Sc3Mn7B2 (space group R-3m) | r2SCAN meta-GGA | electric field gradient (EFG) V_zz at boron nuclei: -0.55 ×10²¹ V/m² | B-site field-gradient asymmetry parameter: 0.65 | abs(C_Q) for B: 0.543 MHz | highest nuclear quadrupole resonance frequency of boron: 0.290 MHz
Cs6Au2OCl2 (space group C2/m) | r2SCAN+rVV10 | electric field gradient (EFG) V_zz at oxygen nuclei: -0.53 ×10²¹ V/m² | O-site field-gradient asymmetry parameter: 0.29 | abs(C_Q) for O: 0.327 MHz | highest nuclear quadrupole resonance frequency of oxygen: 0.096 MHz | electric field gradient (EFG) V_zz at chlorine nuclei: 0.35 ×10²¹ V/m² | Cl-site field-gradient asymmetry parameter: 0.74
La6BiSb3Te2 (space group C2/m) | r2SCAN+rVV10 | electric field gradient (EFG) V_zz at bismuth nuclei: 3.51 ×10²¹ V/m² | Bi-site field-gradient asymmetry parameter: 0.41 | abs(C_Q) for Bi: 35.8 MHz | highest nuclear quadrupole resonance frequency of bismuth: 5.89 MHz | electric field gradient (EFG) V_zz at tellurium nuclei: 1.12 ×10²¹ V/m² | Te-site field-gradient asymmetry parameter: 0.78
PdPt3Al4 (space group R3) | r2SCAN meta-GGA | electric field gradient (EFG) V_zz at palladium nuclei: 1.41 ×10²¹ V/m² | Pd-site field-gradient asymmetry parameter: 0.00 | abs(C_Q) for Pd: 22.4 MHz | highest nuclear quadrupole resonance frequency of palladium: 6.73 MHz